Calculated properties

DFT-r2SCAN run on Pd12PtSn3 in No. 123 finished: mean Bader charge (Pd) = -0.20 e, mean Bader charge (Pt) = -0.26 e, mean Bader charge (Sn) = 0.89 e
DFT-HSE06 run on Cl5InNa2 in No. 63 finished: computed least direct gap = 4.35 eV, computed band gap with spin-orbit coupling = 4.24 eV
DFT-r2SCAN run on PdPt2Te4 in No. 12 finished: elastic constant (C44) = 31.7 GPa, elastic constant (C55) = 27.2 GPa, elastic constant (C66) = 16.6 GPa, elastic constant (C15) = -13.0 GPa, elastic constant (C25) = -6.1 GPa, elastic constant (C35) = -11.1 GPa
DFT-r2SCAN run on Y3NiAl2 in Pnma finished: plasma frequency = 2.03 eV, rms Fermi velocity = 2.30 ×10⁵ m/s, resistivity times mean free path = 29.1 ×10⁻¹⁶ Ω m², lowest plasma frequency = 1.51 eV, highest plasma frequency = 2.52 eV, resistivity times mean free path along best axis = 20.0 ×10⁻¹⁶ Ω m²
DFT-r2SCAN run on F4LaLi in No. 88 finished: hole mass (in the ab plane) = 7.5 m_e, hole mass (along c) = 21 m_e
DFT-HSE06 run on O6RhSrY2 in No. 14 finished: sizes of the largest moments within atomic spheres (Rh) = 0.60 μB
DFT-r2SCAN run on Cu3La2Zn6 in No. 189 finished: field gradient Vzz (La) = 4.45 ×10²¹ V/m², field gradient's asymmetry (La) = 0.00, quadrupole coupling size (La) = 22.1 MHz, highest NQR line (La) = 4.74 MHz, field gradient Vzz (Cu) = 4.89 ×10²¹ V/m², field gradient's asymmetry (Cu) = 0.06
r²SCAN shifted to the HSE06 gap run on BaEu2O8P2 in No. 166 finished: refractive index at 589 nm (across c) = 1.83, refractive index at 589 nm (along c) = 1.80
DFT-r2SCAN run on F6Li2Pb in No. 162 finished: computed least direct gap with spin-orbit coupling = 4.03 eV
r²SCAN+rVV10 run on Al2BaS6Sn in No. 15 finished: distance to the next valence band = 0.00 eV
DFT-r2SCAN run on Ca2IO6Rb in No. 58 finished: electron mass (along b) = 0.63 m_e, electron mass (along a) = 0.70 m_e, electron mass (along c) = 0.73 m_e
DFT-r2SCAN run on Ba2MgSn in No. 225 finished: interband ε2 (0.5 eV) = 47, interband ε2 (0.75 eV) = 21, interband ε2 (1 eV) = 15, interband ε2 (1.25 eV) = 28, interband ε2 (1.5 eV) = 15, interband ε2 (2 eV) = 23
DFT-r2SCAN run on Ta3Cr8Si8 in Pnma finished: nearest neighbours (Cr–Cr) = 2.35 Å, nearest neighbours (Cr–Si) = 2.37 Å, nearest neighbours (Ta–Si) = 2.55 Å
DFT-HSE06 run on AuIn2LiSe4 in No. 121 finished: computed least direct gap = 1.14 eV, computed band gap with spin-orbit coupling = 1.06 eV, computed least direct gap with spin-orbit coupling = 1.06 eV
DFT-r2SCAN run on Ba2Cu2F7 in No. 2 finished: gap slope with pressure = -1.4 meV/GPa, computed gap slope with log volume = 0.05 eV, computed least direct gap slope with log volume = 0.00 eV, log moment slope with log volume = 0.05, hydrostatic bulk modulus = 36.7 GPa
DFT-r2SCAN run on Al5CuSe8 in No. 216 finished: nearest neighbours (Cu–Se) = 2.40 Å, nearest neighbours (Al–Se) = 2.44 Å
DFT-r2SCAN run on SiYZn in No. 194 finished: volume = 19.5 Å³ per atom
DFT-r2SCAN run on NbCoGa in P-62m finished: bulk modulus = 191 GPa
DFT-r2SCAN run on Li3O4Tc in No. 59 finished: mean field temperature = 463 K, Curie Weiss temperature = -466 K, magnon bandwidth = 148 meV
DFT-r2SCAN run on Ga3Pd2PtSc3 in No. 189 finished: reflectance (450 nm) = 45 %, reflectance (550 nm) = 59 %, reflectance (633 nm) = 56 %, reflectance (650 nm) = 55 %
DFT-r2SCAN run on Ga9Mn2 in No. 14 finished: electrons per atom (filled shells, Mn 3d) = 5.8, band centre from the Fermi level (filled shells, Mn 3d) = -2.72 eV, electrons per atom (filled shells, Ga 4s) = 1.1, band centre from the Fermi level (filled shells, Ga 4s) = -6.21 eV, electrons per atom (filled shells, Ga 4p) = 2.0, band centre from the Fermi level (filled shells, Ga 4p) = -3.92 eV
r²SCAN+rVV10 run on BiFrPb in No. 44 finished: mean Bader basin volume (Fr) = 44.1 Å³, mean Bader basin volume (Pb) = 41.3 Å³, mean Bader basin volume (Bi) = 45.1 Å³
DFT-r2SCAN run on CeO6PdRa2 in No. 225 finished: energy above hull = 0.0 meV/atom, cohesive energy = 5.32 eV/atom, density = 8.61 g/cm³, formation energy with spin-orbit coupling = -2.514 eV/atom
r²SCAN+rVV10 run on C18H14N2O2 in No. 2 finished: formation energy = -0.03 eV per atom